{"compound": "cubic SnCuCoSc", "space_group": "F-43m, cubic", "system": "Au on the Cu site, 1-in-8 replacement", "method": "r²SCAN", "lattice constant a [Å]": 6.281, "mean distance from the doped site to its 8 nearest neighbours [Å]": 2.792, "change in volume per atom [%]": 1.377}
{"compound": "tetragonal GaNi4Ir2Si", "space_group": "P-4m2, tetragonal", "system": "Sb on the Si site, 1-in-4 replacement", "method": "GGA-PBEsol", "lattice constant a [Å]": 3.759, "lattice constant c [Å]": 6.866, "mean distance from the doped site to its 12 nearest neighbours [Å]": 2.623, "change in volume per atom [%]": 2.054}
{"compound": "2H-CuAlO2", "space_group": "P63/mmc", "system": "Rh substituting for Cu, 12.5% Rh", "method": "r²SCAN", "lattice constant a [Å]": 2.835, "lattice constant c [Å]": 11.40, "mean distance from the doped site to its 2 nearest neighbours [Å]": 2.003, "change in volume per atom [%]": 0.255}
{"compound": "Heusler AlPd2Sc", "system": "Ga on the Al site, 1-in-8 replacement", "method": "r²SCAN", "lattice constant a [Å]": 6.342, "mean distance from the doped site to its 8 nearest neighbours [Å]": 2.776, "change in volume per atom [%]": -0.019}
{"compound": "TiAl3-type Pt3V", "system": "Ir on the Pt site (site 2 of 2), 1-in-24 replacement", "method": "r²SCAN", "lattice constant a [Å]": 3.865, "lattice constant c [Å]": 7.866, "mean distance from the doped site to its 12 nearest neighbours [Å]": 2.729, "change in volume per atom [%]": -0.246}
{"compound": "rhombohedral ZrScN2", "space_group": "R-3m, rhombohedral", "system": "C on the N site, 1-in-14 replacement", "method": "r²SCAN", "lattice constant a [Å]": 3.219, "lattice constant c [Å]": 15.78, "mean distance from the doped site to its 6 nearest neighbours [Å]": 2.270, "change in volume per atom [%]": 0.763}
{"compound": "orthorhombic Cu2Nb", "space_group": "Immm, orthorhombic", "method": "r²SCAN", "lattice constant a [Å]": 2.617, "lattice constant b [Å]": 3.977, "lattice constant c [Å]": 7.911, "density [g/cm³]": 8.873, "mean distance to the nearest neighbour [Å]": 2.612, "mean distance from Nb to its 12 nearest neighbours [Å]": 2.694}
{"compound": "tetragonal Zn2BeMgO4", "space_group": "I-42m, tetragonal", "system": "Au on the Mg site, 1-in-4 replacement", "method": "r²SCAN", "lattice constant a [Å]": 4.474, "lattice constant c [Å]": 8.447, "mean distance from the doped site to its 4 nearest neighbours [Å]": 2.194, "change in volume per atom [%]": 1.904}
{"compound": "trigonal MoTa5", "space_group": "P-3m1, trigonal", "method": "r²SCAN", "lattice constant a [Å]": 4.632, "lattice constant c [Å]": 5.678, "density [g/cm³]": 15.75, "mean distance to the nearest neighbour [Å]": 2.815, "shortest distance between two atoms [Å]": 2.814}
{"compound": "monoclinic V2MgO6", "space_group": "C2/m, monoclinic", "system": "P on the O site (5-fold site), 1-in-36 replacement", "method": "GGA-PBEsol", "lattice constant a [Å]": 9.888, "lattice constant b [Å]": 3.465, "lattice constant c [Å]": 7.025, "mean distance from the doped site to its 5 nearest neighbours [Å]": 2.421, "change in volume per atom [%]": 0.656}
{"compound": "trigonal AlGa5N3As3", "space_group": "P3m1, trigonal", "method": "r²SCAN", "lattice constant a [Å]": 3.582, "lattice constant c [Å]": 17.79}
{"compound": "monoclinic IrYO5", "space_group": "C2/c, monoclinic", "system": "F on the O site (site 1 of 3), 1-in-20 replacement", "method": "GGA-PBEsol", "lattice constant a [Å]": 8.883, "lattice constant b [Å]": 6.468, "lattice constant c [Å]": 7.403, "mean distance from the doped site to its 2 nearest neighbours [Å]": 2.098, "change in volume per atom [%]": 0.990}
{"compound": "tetragonal PtHf2Si2", "space_group": "P4/mbm, tetragonal", "method": "r²SCAN", "lattice constant a [Å]": 6.345, "lattice constant c [Å]": 4.056}
{"compound": "YSc2In3Se6", "space_group": "C2/m", "system": "Pb substituting for In (site 1 of 2), 1 in 9", "method": "r²SCAN", "lattice constant a [Å]": 6.892, "lattice constant b [Å]": 11.99, "lattice constant c [Å]": 8.114, "mean distance from the doped site to its 6 nearest neighbours [Å]": 3.259, "change in volume per atom [%]": 0.295}
{"compound": "monoclinic Au7Pd5Ba", "space_group": "C2, monoclinic", "method": "r²SCAN", "lattice constant a [Å]": 10.85, "lattice constant b [Å]": 9.339, "lattice constant c [Å]": 5.508}
{"compound": "δ-WN", "space_group": "P-6m2, hexagonal", "method": "GGA-PBEsol", "lattice constant a [Å]": 2.844, "lattice constant c [Å]": 2.883, "density [g/cm³]": 16.27, "mean distance to the nearest neighbour [Å]": 2.185, "mean distance from N to its 6 nearest neighbours [Å]": 2.185, "experiment": "a = 2.893, c = 2.826 Å (delta, hexagonal), density = 15940 kg/m³ (hexagonal)"}